First-principles data

[RPA+rSE@PBEsol//r2SCAN+rVV10] AlMe3 adsorbed on hydroxylated monoclinic HfO2(001), with 7.6 bridging OH per nm², molecular adsorption, coverage 0.95 nm⁻² (remark: not checked against measurements; counts from the monomer, though the vapour can be largely dimers): E_ads (negative for stable adsorption) = -1.72 eV
[r2SCAN+rVV10//rev-vdW-DF2] surface-bound SiF4 on (10-11)-oriented hexagonal MoSi2 with silicon termination (remark: the same calculation in rev-vdW-DF2 missed its lab check): adsorption energy (negative values indicate binding) = -0.26 eV, ΔEf (vs. HF(g), SiH4(g), H2(g)) = -5.80 eV
[rev-vdW-DF2] TiCl3 adsorbed on Si-terminated TiSi(210) (axes b < c < a) (remark: this method missed its lab check): adsorption energy (negative values indicate binding) = -3.21 eV, formation energy w.r.t. Ti(s) + HCl(g) + H2(g) = -5.89 eV
[r2SCAN+rVV10//rev-vdW-DF2] TiBr4(ads) on C54-TiSi2(111) (Si-term., 17.6 Ti/nm² preadsorbed), surface cell area 1.36 nm² (remark: the same calculation in rev-vdW-DF2 missed its lab check on clean surfaces; the program warned about an electronic state; it may split as it lands): adsorption energy (negative values indicate binding) = -6.29 eV